Simulation summary

the gas-phase abstraction RhH(PF3)4 + OH → Rh(PF3)4 + H2O
functional: r2SCAN-D4//ωB97X-D3(BJ)
remark: the same calculation in ωB97M-V missed its lab check on transition metals' reaction enthalpies
ΔH_rxn at 298 K: -164.1 kJ mol⁻¹

clean (100) facet of MgO, ordered monolayer of the sulfonic acid C18H38O3S (R-SO3H → RSO3* + H*, R = octadecyl, H* on a surface anion), 3.79 molecules per nm², 1 per cell
functional: rev-vdW-DF2
remark: this kind of calculation missed its lab check; such changes were mostly too negative
surface-dipole contribution to the work function change on coating (vacuum-level step, no band bending): 0.84 eV

reaction Ru(CH2CHCHCH2)(PhEt)* → Ru(PhEt)* + CH2CHCHCH2* on Ru(10-11), PhEt: ethylbenzene
functional: RPBE//rev-vdW-DF2
ETS − E(gas-phase reactant): -1.84 eV

monoclinic ZrO2 in P21/c, Mg on Zr's site next to Ta on Zr's site, charge 0, spin 1/2, about C1 symmetry, nucleus: O with 3 Zr at 2.03 to 2.18 Å, 2.92 Å from the atom with the most spin
functional: r2SCAN on HSE06 geometries
remark: this charge is never the stable one; in a test radical the isotropic part was over 25% off the all-electron value
¹⁷O isotropic hyperfine coupling constant: -5.49 MHz
¹⁷O anisotropic HFCC A_aniso (A∥ = A_iso + 2A_aniso): -5.65 MHz

α-cristobalite SiO2(101) slab bearing 4.9 single silanols (≡Si-OH) per square nanometer of surface, band of the O-H stretch of hydrogen-bonded OH bonded to Si (2 modes per cell) at the reacting site before the step Hf-O-H* + TiCl4 → Hf-O-TiCl3* + HCl (earlier: HfCl4 binds at O-H and loses Cl as HCl, then H2O replaces the grafted group's Cl with OH, releasing HCl (three times)), 1.6 nm² cell
functional: r2SCAN+rVV10
remark: such values missed their lab check in r2SCAN+rVV10; rough for a hydrogen-bonded group
band position with Morse anharmonic correction: 3072 cm⁻¹

HBr adsorbate on a bare α-Al2O3(1-102) slab, coverage 0.82 per nm², intact
functional: ωB97M-V//r2SCAN+rVV10
remark: not checked against measurements; at best metastable, as a reacted form is lower in r2SCAN+rVV10
E_ads (negative for stable adsorption): -0.59 eV

Si2Ta in P6222, substitutional palladium on the tantalum site
functional: r2SCAN
Bader charge on Pd: -0.50 e
Pd site moment, m(Pd): 0 Bohr magnetons
relaxation volume ΔV_rel: -0.7 Å3
shortest palladium-silicon distance: 2.60 Å
shortest palladium-tantalum distance: 3.24 Å

H-passivated 4H-SiC(0001), one H on each outermost Si, after 12.2 H per nm² have been taken up, reaction 1/2 H2(g) → H(surface), 0.98 nm² cell
functional: HSE06//r2SCAN+rVV10
remark: r2SCAN+rVV10 missed its lab check on metals; a rebuilt layer, which a real surface needn't reach; on the hexagonally stacked one of this polytype's two terraces
coverage-averaged reaction energy, 0 → this coverage: 0.16 eV
mean reaction energy between 8.1 nm⁻² and this coverage: 0.21 eV

the gas-phase protolysis Ta(CH3)3Cl2 + CH3OH → Ta(CH3O)(CH3)2Cl2 + CH4
functional: r2SCAN-D4//ωB97X-D3(BJ)
remark: the same calculation in ωB97M-V missed its lab check on activation energies
H(TS) − H(separated reactants) at 298 K on the singlet (S = 0) surface: 17.9 kJ mol⁻¹

zircon-type HfO4Si, substitutional nitrogen on the oxygen site adjacent to an oxygen vacancy, charge +3
functional: r2SCAN
⟨q_Bader⟩ over 2 O atoms at 3.7 Å from the defect centre: -1.48 e
⟨q_Bader⟩ over 2 O atoms at 4.0 Å from the defect centre: -1.46 e
net Bader charge of one oxygen atom located 5.3 Å from the centre of the defect: -1.60 e

AsIn in F-43m, under a constant hydrostatic pressure of 8 GPa, in tension along [100], other stresses relaxed, stress and strain counted from the hydrostatic state
functional: r2SCAN
remark: past the first instability in r2SCAN
lateral strain ε_lat parallel to [010] at 20% axial extension: -6.7 %
lateral strain ε_lat parallel to [010] at 22.5% axial extension: -7.4 %
lateral strain ε_lat parallel to [010] at 25% axial extension: -8.2 %
lateral strain ε_lat parallel to [010] at 27.5% axial extension: -9.0 %
lateral strain ε_lat parallel to [010] at 30% axial extension: -10.0 %
lateral strain ε_lat parallel to [010] at 31.2% axial extension: -10.6 %

F-terminated bixbyite Y2O3(111) (3.1 F nm⁻²), reaction Y* + 3 F* + 2 HI(g) → Y vacancy + YFI2(g) + 2 HF(g) at a top Y atom (originally bonded to 3 O and 3 F), 1.94 nm² cell
functional: r2SCAN+rVV10
remark: this method missed its lab check on which materials etch
overall reaction energy per atom removed: 8.84 eV